DFT results

crystal & case & theory & remark & log10 of the uptake rate on TiN(100) over that on HfO$_2$ at 150 °C & log10 of the uptake rate on TiN(100) over that on HfO$_2$ at 250 °C & log10 of the uptake rate on TiN(100) over that on HfO$_2$ at 350 °C \\
\hline
bare TiN(100) versus amorphous HfO2 with 6.7 OH per nm² & initial uptake of tetrakis(dimethylamido)hafnium after the inhibitor butanal (100 Pa; a full layer wherever it stays), precursor at 10 Pa & transition-state theory on optB88-vdW//r²SCAN+rVV10 (no better than guessing on published processes) & r2SCAN+rVV10 missed its lab check on sticking probabilities; first steps on ideal surfaces, not a film's selectivity; one patch of a glass that a learned potential made; this approach missed its lab check on selectivity; uptake on HfO2 is rough; uptake on TiN(100) may be too low & -45.7 & -39.2 & -34.7 \\